tetragonal Ti4Ag in I4/mmm, tetragonal by r²SCAN (remark: doubtful) => bulk resistivity at room temperature 156.5 uOhm cm
rhombohedral MgLaAgAu in R3m, rhombohedral by vdW-DF-cx => mean atomic volume 22.7 A^3/atom
orthorhombic Sn3N4 in Pnma, orthorhombic by r2SCAN+SOC (remark: doubtful) => hole eff. mass (directional harmonic avg.) 1.084 m_0
orthorhombic Ti2NbSb in Ama2, orthorhombic by GGA-PBEsol (remark: without LO-TO splitting) => maximum zone-center phonon frequency (no LO-TO splitting) 286 cm⁻¹
Ca3AsIBr2 in P4/mmm by HSE => mean atomic volume 31.6 A^3/atom
orthorhombic RuAl2 in Fddd, orthorhombic, +0.75% uniaxial strain along [010] by LAK => calculated minimum direct energy gap 1.356 eV
RuCoNiAl3 in P4mm, +2% biaxial strain in the (110) plane by r²SCAN (remark: without LO-TO splitting) => maximum zone-center phonon frequency (no LO-TO splitting) 382 cm⁻¹
monoclinic SrTa2O6 in C2/m, monoclinic by r²SCAN (remark: without LO-TO splitting) => maximum zone-center phonon frequency (no LO-TO splitting) 859 cm⁻¹
tetragonal RePt8 in I4/mmm, tetragonal by r²SCAN => lowest optical phonon frequency at Γ (imaginary shown as negative) 77.91 cm⁻¹
stannite BeCu2SnS4 by GGA-PBEsol (remark: doubtful: the gap is so narrow that the bands may be crossed or inverted) => calculated E_g 0.04 eV
tetragonal ordered CsMg0.5Cd0.5As in P-4m2, tetragonal by BEEF-vdW => hole eff. mass (directional harmonic avg.) 0.541 m_0, modulus of rigidity (Hill average) 12.16 GPa, Young's modulus E in the Hill approximation 29.23 GPa, elastic modulus C11 48.08 GPa, elastic modulus C12 7.66 GPa
monoclinic ordered In0.25Al0.75P0.75As0.25 in Pm, monoclinic by MACE-MPA-0 (machine-learned potential) (remark: without LO-TO splitting) => maximum zone-center phonon frequency (no LO-TO splitting) 415 cm⁻¹
cubic Tl2NaIrF6 in Fm-3m, cubic by LDA => mean atomic volume 14.2 A^3/atom
tetragonal Ta2W2Mo in I4mm, tetragonal, +3% uniaxial strain along [100] by SevenNet-l3i5 (machine-learned potential) => strain energy E_s 6.780 meV atom⁻¹, σ_uniaxial (tensile > 0) 4.191 GPa
Ga3AlAs2Sb2 in Pmm2, -0.8% biaxial strain in the (100) plane by TPSSh => calculated E_g 0.81 eV
B5PAs2Sb2 in Imm2 by HSE => calculated minimum direct energy gap 1.631 eV